formula, space group, functional, remark, energy of mixing from Ge2BiSb3Te8 and Ge2BiSb3Se8 in the Cm structure [meV/atom]
Ge2BiSb3Te2Se6, No. 8, PBEsol, doubtful: the cell and its end members may not have kept one structure, 6.745
Ge2BiSb3Te5Se3, No. 8, PET-OMat-S (machine-learned potential), doubtful: the cell and its end members may not have kept one structure, 12.50
Ge2BiSb3Te4Se4, No. 8, HSE06, doubtful: it includes the strain energy of another functional's geometry, 37.27